Formula	Symmetry	Case	expt.	Method	Remark	Calculated E<sub>g</sub> [eV]
Hf<sub>2</sub>Zr<sub>2</sub>N<sub>3</sub>	R3m, #160	-1.6% uniaxial strain along [0001]	-	r²SCAN	-	0.00
C<sub>14</sub>H<sub>18</sub>Br<sub>2</sub>At<sub>2</sub>N<sub>2</sub>	P-1, #2	-1.5% uniaxial strain along [100]	-	PBEsol	doubtful: the cell isn't fully relaxed	2.43
LaRhP	I4<sub>1</sub>md, #109	-	band gap 0 eV (a metal, no gap)	HSE12s	-	0.00
Ba<sub>3</sub>MnSb<sub>2</sub>O<sub>6</sub>	P-3m1, #164	at 9 GPa	-	HSE06	-	0.00
Ca<sub>6</sub>AlGaO<sub>2</sub>	Fm-3m, #225	-	-	HSE06	-	0.00
MgIn<sub>2</sub>SiN<sub>4</sub>	I-42m, #121	+2.4% biaxial strain in the (001) plane	-	PBEsol	-	1.13
Cu<sub>2</sub>ZnTiSe<sub>4</sub>	I-42m, #121	-	-	HSE06	-	1.41
Si<sub>3</sub>H<sub>10</sub>Cl<sub>2</sub>N<sub>2</sub>O<sub>4</sub>	P-1, #2	-	-	optB86b-vdW	-	4.56
HfNi<sub>8</sub>	I4/mmm, #139	-	-	PBEsol	-	0.00
MnCu<sub>3</sub>Zn<sub>4</sub>	P4/mmm, #123	-	-	r²SCAN	doubtful: it relaxed to a cell whose proportions differ from the given one's by over 8%	0.00
Ag<sub>2</sub>O	Fd-3m, #227	-	Ag2O (Pn-3m): band gap 1.2 eV (300 K)	r²SCAN	-	1.12
NbSn<sub>2</sub>S<sub>2</sub>Se<sub>4</sub>	P3m1, #156	-2.4% biaxial strain in the (0001) plane	-	rev-vdW-DF2	-	0.00
SnGe<sub>5</sub>SeTe<sub>5</sub>	Cm, #8	-	-	LDA	-	0.42
Zr<sub>3</sub>Pd<sub>2</sub>PtIn<sub>3</sub>	P-62m, #189	on the lattice of Ti3Pd2PtIn3	-	r²SCAN	-	0.00
CoRuFe<sub>16</sub>	C2/m, #12	-	-	HSE12s	-	0.00
Nb<sub>3</sub>S<sub>5</sub>Se	P3m1, #156	-	-	r2SCAN+rVV10	-	0.00
FeCuSi	Cmcm	at 4 GPa	-	PBEsol+DMFT	-	0.00
Kr	Fm-3m	at 3 GPa	Kr (solid, Fm-3m) at ambient pressure: band gap 11.7 eV (from Wannier series limit, n=2 and 3 lines, optical exciton series)	r2SCAN+D3(BJ)	-	8.33
Y<sub>2</sub>Cr<sub>2</sub>C<sub>3</sub>	C2/m, #12	-2% biaxial strain in the (001) plane	-	r2SCAN+rVV10+SOC	-	0.00
K2NiF4-type Ca<sub>2</sub>GeO<sub>4</sub>	-	-	-	HSE06	-	5.11
SrCa<sub>2</sub>Te<sub>3</sub>	C2/m, #12	Immm order	-	B1WC	-	2.42
SnBiSe<sub>2</sub>	P2<sub>1</sub>/m, #11	-	-	PBEsol	-	0.00
InSbSe<sub>4</sub>	P2/c, #13	-	-	HSE06+D3(BJ)	doubtful	0.75
In2S2Se	I41md	-	-	MVS	-	2.80
TaPd<sub>3</sub>Si<sub>5</sub>	Imm2, #44	-	-	HSE06	-	0.00
Co2Pd2Ni	I4mm	-	-	HSE06	-	0.00
ZrSnS<sub>2</sub>Se<sub>2</sub>	Cm, #8	-	-	r2SCANh	-	0.72
CdBeTiSe4	I-4	-	-	PBEsol+DMFT	-	1.59
PbZrPI	R3m	-	-	PBEsol	-	0.00
Ti8Mn3Ag	P4/mmm	-	-	HSE12s	-	0.00
CH<sub>7</sub>N<sub>7</sub>O<sub>4</sub>	Pc, #7	-	-	r2SCAN+D3(BJ)	-	2.61
PtSi4	Ccce	at 5 GPa	-	PBEsol	-	0.00